First-principles data

According to r²SCAN+rVV10, the reaction [C2H3O2]* + AlMe2(OiPr) → Me* + [C2H3O2]AlMe(OiPr) (AlMe2(OiPr) = isopropoxodimethylaluminium) at a full inhibitor layer of acetic acid (bound by AcOH + OH* → C2H3O2* + H2O; 3.4 per nm²), less one molecule per cell, on a-SiO2 (4.1 OH/nm²) (1.45 nm² supercell) (remark: an unconfirmed saddle; one patch of a glass that a learned potential made; the slab has a lower form) has a Bader charge on the reacting Si atom in the transition state of 3.28 e, a Bader charge on the reacting O atom in the transition state of -1.42 e, a Bader charge on the reacting Al atom in the transition state of 2.48 e and a Bader charge on the reacting C atom in the transition state of -0.71 e.
At the r2SCAN level, an O atom (bonded to 3 In; to 3 In and 1 Zn without the defect; 2.67 Å from the defect) at interstitial H (charge -1; as H on metal; nearest metals In at 1.9 Å, In at 2.0 Å, In at 2.7 Å, In at 2.9 Å and In at 3.4 Å) in a-In-Zn-O (cation ratio In:Zn = 5:1) (remark: not checked against measurements; a learned potential made the glass; usually not the lowest form at this charge; includes a lasting rearrangement of the glass; without the cell's charged background, about 0.2 eV higher per unit of positive charge; with the core hole its sign may differ) shows an initial-state O 1s core-level binding energy shift relative to the O average in the defect-free film of -0.02 eV and a change in the atom's initial-state O 1s binding energy on introducing the defect of 0.04 eV.
According to r²SCAN+rVV10, Al substituting for Ni at the coincidence interface of NiAl(110) with two sheets of graphene (a single antisite per 1.04 nm², commensurate at 9:20 surface unit cells, relative rotation 30°, graphene under 0.8% and -1.2% strain) (remark: the same calculation in r2SCAN missed its lab check; an idealized interface, with no sites tried inside the graphene) has a Rice–Wang change in the work of separation per antisite atom on the NiAl fracture surface (negative if embrittling) of -0.03 eV and a change in work of separation normalized by interface area, antisite atom on the NiAl fracture surface of 0.00 J/m^2.
At the PBE0-D3(BJ) on r²SCAN+rVV10 geometries level, the reaction Hf-O + NH3 → Hf-NH2 + H-O of one molecule with one Hf-O bond in non-crystalline HfO2 (one typical bond, r = 2.04 Å, θ(Hf–O–Hf) = 103°/140° to it, nearest neighbors of attacked Hf: 6 O, of leaving O: 3 Hf) (remark: not checked against measurements; a learned potential made the glass; other bonds change too; the search is unsure in glasses with a metal; counted from a lower form of the glass) shows an energy of the pre-reaction complex relative to the gas-phase molecule and the bare glass of 0.27 eV.
According to ωB97M-V//ωB97X-D3(BJ), the gas-phase reaction SiCl(CH3)3 + SiH(OSiH3)3 → Si(CH3)3(Si(OSiH3)3) + HCl (second reactant: a molecular model of a hydride; surface modeled: silica) (remark: not checked against measurements) has a ΔH of reaction at 298 K of 129.1 kJ mol⁻¹, a Gibbs free energy change for the reaction at 100 °C and 1 bar of 135.7 kJ mol⁻¹, a Gibbs free energy change for the reaction at 200 °C and 1 bar of 138.2 kJ mol⁻¹, a Gibbs free energy change for the reaction at 300 °C and 1 bar of 140.7 kJ mol⁻¹ and a Gibbs free energy change for the reaction at 400 °C and 1 bar of 143.3 kJ mol⁻¹.
According to ωB97M-V//ωB97X-D3(BJ), gaseous Zr(OiPr) (name: isopropoxozirconium) has a ground state multiplicity M of 2.
At the transition-state theory on r²SCAN+rVV10 level, the reaction O-H* + O-Zr(C5H5)(NMe2)2* → (O)2Zr(C5H5)(NMe2)* + HNMe2 (later ligand exchange; following O-H* + ZrCp(NMe2)3 → O-Zr(C5H5)(NMe2)2* + HNMe2; the grafted Zr is bonded to two O of the surface) on hydroxylated m-ZrO2(-111), OH_br density = 4.5 nm⁻² (br = bridging) (1.33 nm² surface cell) (remark: this method missed its lab check on barriers; a higher saddle may lie on the way; may be largely strain) shows a base-10 logarithm of the barrier-crossing rate constant in s⁻¹ at 100 °C of 3.5, a base-10 logarithm of the barrier-crossing rate constant in s⁻¹ at 200 °C of 5.5, a base-10 logarithm of the barrier-crossing rate constant in s⁻¹ at 300 °C of 6.9 and a base-10 logarithm of the barrier-crossing rate constant in s⁻¹ at 400 °C of 7.8.
According to HSE06 on r²SCAN geometries, an O atom (bonded to 4 In; 2.80 Å from the defect) at an O vacancy holding two H (charge +2; as one H on metal and a hydroxyl; the missing O was bonded to 1 In and 2 Ga; nearest metals Ga at 1.8 Å, Ga at 1.9 Å, In at 2.4 Å, Ga at 3.4 Å and In at 3.8 Å) in amorphous In-Ga oxide (In:Ga = 1:1) (remark: such values missed their lab check; a learned potential made the glass) has a C_Q(¹⁷O) of 2.14 MHz.
According to RPBE ΔSCF on r²SCAN+rVV10 geometries, a surface Ti atom (bonded to 8 Si, and to Br of the adsorbate; 0.1 Å above the adsorbate-free surface's top heavy atom) beside reacted HBr (split into Br (on Ti) and H (on Si and Ti)) on bare (001) surface of C54-TiSi2 (0.64 nm⁻² coverage) (remark: its lab check passed, but had no case like this; the thin slab distorts; the surface is metastable, as it has a lower form; other products may be lower) has a Ti 2p3/2 binding energy shift relative to the substrate peak of 0.80 eV.
According to r²SCAN+rVV10 + transition-state theory with a kT/h prefactor, a Si dangling bond (backed by two Si and one O) near the interface of SiO2 on Si(001) (model 3) (0.7 Å into the Si from interface 2, total charge 0, reaction: Si• + H2O → Si-OH + H) (remark: one path at one site in one model; the released atom ends up bonded, not free; an end point may not be fully relaxed; not checked against measurements) has a log10(k_rev/s⁻¹) with zero-point energy correction at 125 °C of -1.7 and a log10(k_rev/s⁻¹) with zero-point energy correction at 400 °C of 4.5.
According to r2SCAN, ZnO (space group P63mc, no. 186) (hexagonal wurtzite, shear plane (10-10), shear direction [0001], cell otherwise free to deform) (remark: past the first instability in r2SCAN) has a volumetric strain at a shear strain of 31.5% of -4.5 %, a volumetric strain at a shear strain of 32.6% of -4.9 % and a volumetric strain at a shear strain of 35% of -5.7 %.
At the HSE06 level, Mg on Si's site next to a vacancy of C in 4H-SiC (space group P63mc) (on the hexagonal site of C and the quasi-cubic site of Si, net spin 0 μB at charge 0 and 1 μB at charge -1) (remark: such values missed their lab check) shows a relaxation energy in charge state 0, from the equilibrium geometry of charge state -1 of 0.48 eV, a dimensionless Huang–Rhys coupling constant S for the defect relaxing in charge state 0 from its charge -1 geometry of 10, an effective phonon energy at charge 0, 0/-1 configuration coordinate of 41 meV, a relaxation energy in charge state -1, from the equilibrium geometry of charge state 0 of 0.43 eV, a dimensionless Huang–Rhys coupling constant S for the defect relaxing in charge state -1 from its charge 0 geometry of 9.3 and an effective phonon energy at charge -1, 0/-1 configuration coordinate of 40 meV.